Calculated properties

Formula; Space group; Method; Result
C17H17N3OS; P-1; r2SCAN+rVV10; "m_h* at 17° from [1−10] 4.8 m0; m* of holes at 22° from the normal to (100) 18 m0; hole effective mass at 10° from the normal to the ab plane 21 m0"
C9H5O5Re; P-1; HSE06; "calculated minimum vertical gap between the valence and conduction bands 4.35 eV; calculated E_g^SOC 4.21 eV; calculated direct gap E_g,dir with spin-orbit coupling included 4.27 eV"
Mo2CrSi; P42/mmc; r2SCAN; "L* 82; a* -2; b* (CIELAB color) 4; CIELAB chroma C* 5"
S1 Se1 Ta1; R3m; r2SCAN+rVV10; formation energy per atom -1.07 eV/atom
Cr3 Se4; P-3m1; r2SCAN+rVV10; "interband contribution to ε_2 at 0.5 eV 16; interband contribution to ε_2 at 0.75 eV 15; interband contribution to ε_2 at 1 eV 11; interband contribution to ε_2 at 1.25 eV 18; interband contribution to ε_2 at 1.5 eV 16; interband contribution to ε_2 at 2 eV 6.6"
C14H9ClN2O2S; P-1; r2SCAN+rVV10; "G 5.9 GPa; Young's modulus of elasticity 15.4 GPa; transverse contraction ratio 0.31; ρ 1.67 g cm⁻³; incompressibility K 12.6 GPa; universal elastic anisotropy index 3.0"
Al1 Hf1 Ir2; I4/mmm; r2SCAN; calculated band gap E_g 0.00 eV
As1 Au2 In1 Se4; P1; r2SCAN+rVV10 shifted to the HSE06 gap; "calculated blueshift of the absorption onset from the bandgap 0.20 eV; direct optical absorption onset E_onset at 10 μm⁻¹ 1.98 eV; direct absorption coefficient at 589 nm 20 per μm; photovoltaic efficiency limit of a 0.5 μm film from direct optical transitions 25.9 %"